{"formula": "ZrNiAuAl", "sg": "P-6m2, hexagonal", "xc": "GGA-PBEsol", "calculated VBM–CBM gap [eV]": 0.00}
{"formula": "ordered ZnGe0.5Si0.5SbAs", "sg": "C2, monoclinic", "xc": "HSE", "V/N [A^3/atom]": 25.1}
{"formula": "ordered MgAu2Se2.5S1.5", "sg": "P1, triclinic", "xc": "PET-OMat-S (machine-learned potential)", "transverse sound velocity vt of the polycrystalline aggregate [km/s]": 1.742, "Debye temperature (elastic) [K]": 207.7}
{"formula": "magnesium thiogallate", "sg": "P-42m, tetragonal", "xc": "SOGGA", "remark": "doubtful", "harmonic average of the effective mass of holes over crystal directions [mₑ]": 1.002}
{"formula": "In2AlP2As", "sg": "I-4m2, tetragonal", "xc": "GFN1-xTB (tight binding)", "V/N [A^3/atom]": 24.8}
{"formula": "MnGaSi", "sg": "I4/mmm, tetragonal", "xc": "HISS", "frequency of the lowest Γ-point optical mode (negative values denote imaginary frequencies) [1/cm]": 95.84}
{"formula": "ordered Ga0.75In0.25P0.75Sb0.25", "sg": "Amm2, orthorhombic", "xc": "GGA-PBEsol", "transverse sound velocity vt of the polycrystalline aggregate [km/s]": 2.890, "Debye temperature (elastic) [K]": 334.6}
{"formula": "ordered Cd0.5Zn0.5S0.25Se0.75", "sg": "Amm2, orthorhombic", "xc": "LDA", "harmonic average of the effective mass of holes over crystal directions [mₑ]": 0.162}
{"formula": "TaRhCo", "sg": "P63/mmc, hexagonal", "xc": "GGA-PBEsol", "density of states N(E) averaged over approximately EF ± 0.2 eV [states/eV per atom]": 0.928, "Voigt–Reuss–Hill shear modulus [GPa]": 99.04, "Young's modulus E in the Hill approximation [GPa]": 265.0, "stiffness matrix element C11 [GPa]": 449.8, "stiffness matrix element C12 [GPa]": 229.0, "stiffness matrix element C13 [GPa]": 155.4}
{"formula": "Zr2HgN", "sg": "Cmcm", "case": "on the lattice of Zr2ZnN", "xc": "rev-vdW-DF2", "calculated VBM–CBM gap [eV]": 0.00}
{"formula": "Ge2Zn3O5", "sg": "Cm", "xc": "HSE", "ΔEf [eV/atom]": -1.24}
{"formula": "YGe2TaO8", "sg": "I-4m2", "xc": "HSE", "calculated VBM–CBM gap [eV]": 5.32}